According to r²SCAN+rVV10, a surface O atom (bonded to 5 Mg, and to In of the adsorbate; 0.2 Å above the adsorbate-free surface's top heavy atom) beside intact adsorbed InMe3 on bare MgO (100) substrate (θ = 0.71 nm⁻²) has a length of the shortest oxygen–magnesium bond of 2.15 Å, a maximum bond distance r_max(O–Mg) of 2.28 Å and an O(surface)-In(adsorbate) bond distance of 2.30 Å.